| Formula | Space group | Theory | Result |
|---|---|---|---|
| orthorhombic Sn₃AlIn₂Ni₆ | No. 25 | r2SCAN | distance between nearest nickel atoms 2.48 Å; minimum Ni–Al interatomic distance 2.57 Å; minimum Ni–Sn interatomic distance 2.57 Å; minimum Ni–In interatomic distance 2.60 Å |
| rhombohedral Sn₂Cr₃V₃ | No. 155 | r2SCAN | minimum V–Cr interatomic distance 2.54 Å; minimum V–Sn interatomic distance 2.82 Å |